Computed values

## triclinic Ga3PAsSb [P1], neutral missing phosphorus atom (v_{P}) (site 1 of 2), 24-atom supercell, referenced to the pure elements
DFT (LDA) results
remark: doubtful: it includes the strain energy of another functional's geometry
formation enthalpy: 3.11 eV

## tetragonal ZnAu2Pt [I-4m2], neutral platinum on the gold site (Pt_{Au}) (site 2 of 2), 32-atom supercell, referenced to the pure elements
PET-OMat-S (machine-learned potential) results
formation enthalpy: -0.04 eV

## trigonal Ta3Sr2NaO9 [P-3m1], neutral sodium on the tantalum site (Na_{Ta}) (site 2 of 2), 30-atom supercell, referenced to the pure elements
DFT-r2SCAN results
formation enthalpy: 0.13 eV

## monoclinic ordered Hf0.25Zr0.5Ti0.25S2 [Cm], neutral hafnium on the zirconium site (Hf_{Zr}) (site 2 of 2), 24-atom supercell, referenced to the pure elements
rVV10 results
formation enthalpy: 0.00 eV

## cubic ordered BaZr0.5Ti0.5O3 [Fm-3m], neutral zirconium on the titanium site (Zr_{Ti}), 40-atom supercell, referenced to the pure elements
DFT-r2SCAN results
formation enthalpy: -0.55 eV

## Rb2Te5 [C2/m], neutral Rb vacancy, 28-atom cell, Rb-rich
DFT-PBEsol results
formation enthalpy: 2.42 eV

## orthorhombic InMgCa [Pnma], neutral missing calcium atom (v_{Ca}), 24-atom supercell, referenced to the pure elements
SevenNet-l3i5 (machine-learned potential) results
formation enthalpy: 1.82 eV

## Pd2Ag2Al [I4/mmm], neutral Pd vacancy, 25-atom cell, from the pure elements
DFT-r2SCAN results
formation enthalpy: 1.82 eV

## monoclinic AlW5Ta6 [C2/m], neutral missing tantalum atom (v_{Ta}) (next to 2 Al, 6 Ta and 6 W), 24-atom supercell, referenced to the pure elements
DFT-PBEsol results
formation enthalpy: 4.05 eV

## PbMn2I6 [C2/m], neutral I vacancy (next to 1 Mn and 2 Pb), 36-atom cell, from the pure elements
MACE-MPA-0+D3(BJ) (machine-learned potential) results
formation enthalpy: 2.14 eV

## rhombohedral TaLa2KO6 [R3], neutral missing oxygen atom (v_{O}) (3-fold site), 30-atom supercell, referenced to the pure elements
r2SCAN+D3(BJ) results
remark: doubtful: the cell isn't fully relaxed
formation enthalpy: 6.62 eV

## trigonal Mo3TaS7Te [P3m1], neutral missing molybdenum atom (v_{Mo}) (site 1 of 3), 36-atom supercell, referenced to the pure elements
PET-OMat-S (machine-learned potential) results
remark: doubtful: it includes the strain energy of another functional's geometry
formation enthalpy: 3.66 eV

## monoclinic ordered Mg0.5Zn0.5SnO2 [Pm], neutral magnesium on the tin site (Mg_{Sn}) (site 1 of 2), 32-atom supercell, referenced to the pure elements
DFT (LDA) results
remark: doubtful: it includes the strain energy of another functional's geometry
formation enthalpy: -2.20 eV

## monoclinic Sn5Ge4Si3 [Cm], neutral missing germanium atom (v_{Ge}) (next to 2 Ge and 2 Si), 36-atom supercell, referenced to the pure elements
r2SCAN+SOC results
remark: doubtful: it includes the strain energy of another functional's geometry
formation enthalpy: 0.34 eV

## TiTa2VSi8 [C2], neutral H interstitial, 36-atom cell, from the pure elements
DFT (LDA) results
remark: doubtful: it includes the strain energy of another functional's geometry
formation enthalpy: 0.94 eV

## hexagonal HgCd2S3 [P63mc], neutral hydrogen interstitial defect (H_{i}), 36-atom supercell, referenced to the pure elements
mBEEF results
remark: doubtful: it includes the strain energy of another functional's geometry
formation enthalpy: 1.41 eV